DFT-HSE06 gives Rb₂KPaO₄ (P2/m) a calculated minimum direct band gap of 4.30 eV, a calculated Eg (with SOC) of 4.16 eV and a calculated min. direct gap (incl. SOC) of 4.16 eV.
DFT-HSE06 predicts that C₁₆H₃₄Cu₂N₈O₂PtS₄ (P1̄) has a calculated minimum direct band gap of 3.21 eV and a calculated Eg (with SOC) of 3.19 eV.
r2SCAN+U gives SrCa₇Mn₆Cr₂O₂₃ (P1) a calculated minimum direct band gap of 0.51 eV.
DFT-HSE06 predicts that Rb₂PdCl₂F₄ (I4/mmm) has a calculated minimum direct band gap of 2.87 eV and a calculated Eg (with SOC) of 2.81 eV.
DFT-HSE06 predicts that CoAl₂Se₄ (R3̄m) has a calculated minimum direct band gap of 1.99 eV.
DFT-HSE06 gives Rb₂YNpS₄ (P2/m) a calculated minimum direct band gap of 2.02 eV.
GW (G0W0 from r2SCAN) gives BaNi(PO4)2 (C2/m) a calculated minimum direct band gap of 2.55 eV, a spectral weight of the quasiparticle peak at the VBM of 0.68, a quasiparticle weight at the conduction band minimum of 0.67, a calculated Eg (with SOC) of 2.09 eV and a calculated min. direct gap (incl. SOC) of 2.55 eV.
DFT-HSE06 predicts that KLi2AgBr4 (I-42m) has a calculated minimum direct band gap of 4.45 eV and a calculated Eg (with SOC) of 4.38 eV.
r2SCAN+rVV10 gives C₁₀H₉Mo₂N₃O₈ (P1̄) a calculated minimum direct band gap of 2.86 eV.
r2SCAN+rVV10 gives Zn(NO₃)₂ (R3) a calculated minimum direct band gap of 3.20 eV.
DFT-HSE06 gives ZnPuF6·3H2O (C2/c) a calculated minimum direct band gap of 3.97 eV.
DFT-HSE06 gives Cs₂RhBr₅ (I4mm) a calculated minimum direct band gap of 2.07 eV, a calculated Eg (with SOC) of 1.92 eV and a calculated min. direct gap (incl. SOC) of 1.96 eV.
DFT-HSE06 predicts that Hg₃Te₂Br₂ (I2₁3) has a calculated minimum direct band gap of 2.66 eV, a calculated Eg (with SOC) of 2.47 eV and a calculated min. direct gap (incl. SOC) of 2.51 eV. Measurements on it find a band gap of 2.7 eV (cubic).
DFT-HSE06 gives In₅AtBr₄ (C2/m) a calculated minimum direct band gap of 1.23 eV, a calculated Eg (with SOC) of 0.93 eV and a calculated min. direct gap (incl. SOC) of 1.04 eV.
DFT-HSE06 predicts that Cs₃NdMo₃O₁₂ (Pnma) (remark: 4f levels left out) has a calculated minimum direct band gap of 5.27 eV.
DFT-HSE06 gives ordered Sr₀.₅Ca₀.₅S₃ (C2) a calculated minimum direct band gap of 2.04 eV and a calculated Eg (with SOC) of 2.04 eV.
DFT-r2SCAN predicts that CaMgGe (Pnma) has a calculated minimum direct band gap of 0.28 eV.
DFT-HSE06 gives Li₃Sm₂DyS₆ (C2/m) (remark: 4f levels left out) a calculated minimum direct band gap of 3.22 eV.
DFT-HSE06 predicts that TlPbGaF₆ (P312) has a calculated minimum direct band gap of 5.90 eV, a calculated Eg (with SOC) of 5.12 eV and a calculated min. direct gap (incl. SOC) of 5.55 eV.
DFT-HSE06 predicts that Fr₂TlYCl₆ (Fm3̄m) has a calculated minimum direct band gap of 5.04 eV, a calculated Eg (with SOC) of 4.77 eV and a calculated min. direct gap (incl. SOC) of 4.77 eV.
DFT-HSE06 predicts that NaSr₃Sb₂H (Immm) has a calculated minimum direct band gap of 1.57 eV, a calculated Eg (with SOC) of 1.37 eV and a calculated min. direct gap (incl. SOC) of 1.47 eV.
DFT-HSE06 predicts that Fr₂Cd₂S₃ (C2/m) has a calculated minimum direct band gap of 2.24 eV, a calculated Eg (with SOC) of 2.20 eV and a calculated min. direct gap (incl. SOC) of 2.20 eV.
DFT-HSE06 predicts that LuCrPoO₆ (P3̄1c) has a calculated minimum direct band gap of 1.96 eV and a calculated Eg (with SOC) of 1.82 eV.
r2SCAN+U+rVV10 predicts that Co(SO₄)₂ (C2/m) has a calculated minimum direct band gap of 1.37 eV.